Calculated properties

PBE gives Cd on the Cu site (Cd_Cu) in tetragonal CuZnAl₄ (I422, no. 97) (1 in 4) a DOS within ~0.4 eV of EF of 0.282 states/eV per atom.

PBEsol predicts that B on the N site (B_N) (next to 6 Ti) in rhombohedral TiZrCN (R3m, no. 160) (12.5% B) has a DOS within ~0.4 eV of EF of 0.285 states/eV per atom.

PBEsol gives Au on the Ni site (Au_Ni) (next to 4 Fe, 4 Ni and 4 Pt) in tetragonal MnFe₂Pt₄Ni₅ (P4mm, no. 99) (10% Au) a DOS within ~0.4 eV of EF of 0.942 states/eV per atom, a spin polarisation in the vicinity of the Fermi level of -34.87 %, a total magnetization of the cell of 28 μ_B and a highest spin magnetic moment among all atomic sites of 3.461 μ_B.

r2SCAN predicts that rhombohedral TiNbC₂ (R3̄m, no. 166) has a DOS within ~0.4 eV of EF of 0.302 states/eV per atom.

LDA predicts that Ti substituting for Sc in L12 ScAl3 (Pm-3m) (12.5% Ti) has a DOS within ~0.4 eV of EF of 0.334 states/eV per atom.

optB88-vdW predicts that In on the Ta site (In_Ta) in 1T-TaSe₂ (P3̄m1, no. 164) (under -3% of biaxial strain in the (0001) plane, 1 in 9) has a DOS within ~0.4 eV of EF of 0.503 states/eV per atom.

optB88-vdW gives rhombohedral CdSnAs₂ (R3̄m, no. 166) a DOS within ~0.4 eV of EF of 0.509 states/eV per atom.

AM05 gives Ag on the Rh site (Ag_Rh) in tetragonal Ti₂Rh (I4/mcm, no. 140) (25% Ag) a DOS within ~0.4 eV of EF of 1.573 states/eV per atom.

revPBE gives W on the Ta site (W_Ta) in orthorhombic HfTaSi (Fmmm, no. 69) (1 in 12) a DOS within ~0.4 eV of EF of 0.549 states/eV per atom.

PBE+D3(BJ) predicts that triclinic Nb₃W₅Se₈S₈ (P1, no. 1) (remark: doubtful) has a DOS within ~0.4 eV of EF of 0.378 states/eV per atom.

r2SCAN predicts that neutral Nb on the Al site (Nb_Al) in Nb₂AlC MAX phase (32-atom cell) has a DOS within ~0.4 eV of EF of 0.391 states/eV per atom.

r2SCAN+D3(BJ) predicts that alpha-SnO has a DOS within ~0.4 eV of EF of 0.032 states/eV per atom.